First-principles data

Compound, Symmetry, Case, Functional, Remark, Result
monoclinic GeHgLi2S3Se, "Cm, no. 8", -, PBEsol, doubtful, hole eff. mass (directional harmonic avg.) 1.149 m0
monoclinic C14H24Sn2, "C2/m, no. 12", -, r2SCAN+rVV10, doubtful, hole eff. mass (directional harmonic avg.) 2.432 m0
tetragonal CaSnTe2, "P4/mmm, no. 123", -, TASK, -, hole eff. mass (directional harmonic avg.) 0.052 m0
orthorhombic AgC4CuN6, "Amm2, no. 38", "+2% biaxial strain in the (001) plane, other dimensions held", r2SCAN, doubtful, hole eff. mass (directional harmonic avg.) 4.671 m0
orthorhombic AgC2N3 (silver dicyanamide), "Pnma, no. 62", -3% biaxial strain in the (001) plane, r2SCAN, doubtful, hole eff. mass (directional harmonic avg.) 1.302 m0
hexagonal Cs4KP2Rb, "P-6m2, no. 187", -, r2SCAN, doubtful, hole eff. mass (directional harmonic avg.) 1.793 m0
orthorhombic AlBN2, "Pmm2, no. 25", -, LDA, -, hole eff. mass (directional harmonic avg.) 1.708 m0
triclinic CdHgMg4Te6, "P1, no. 1", -, BLYP+D3, -, hole eff. mass (directional harmonic avg.) 0.330 m0
tetragonal Cd2GaLiSe4, "I-42m, no. 121", -, r2SCAN, -, hole eff. mass (directional harmonic avg.) 0.397 m0
monoclinic AlScSe2Te2Zn, "C2, no. 5", -, r2SCAN, -, hole eff. mass (directional harmonic avg.) 0.678 m0
Zn3CrO6, R3, -, LDA+U, -, hole eff. mass (directional harmonic avg.) 0.812 m0
orthorhombic potassium niobate, -, -, r2SCAN, doubtful, hole eff. mass (directional harmonic avg.) 1.615 m0
C4H12CuN2O4, P21/c, at 0.5 GPa, PBEsol+U+SOC, doubtful, hole eff. mass (directional harmonic avg.) 4.451 m0
Pb4HfZr3S12, Pm, -, PBEsol, -, hole eff. mass (directional harmonic avg.) 0.685 m0
tetragonal Al2B2GaN5, "I-4m2, no. 119", -, r2SCAN, -, hole eff. mass (directional harmonic avg.) 1.004 m0
tetragonal AsBaCdF, "P4/nmm, no. 129", +0.75% uniaxial strain along [001], LDA, -, "hole eff. mass (directional harmonic avg.) 0.335 m0; strain energy per atom 0.181 meV/atom; σ (uniaxial, tension positive) 0.348 GPa"